MACE-MPA-0 (machine-learned potential) predicts that neutral Ru_Cr in Nb2CrRuN2 (P4mm) (24-atom cell, from the pure elements) has a defect formation energy of 0.56 eV.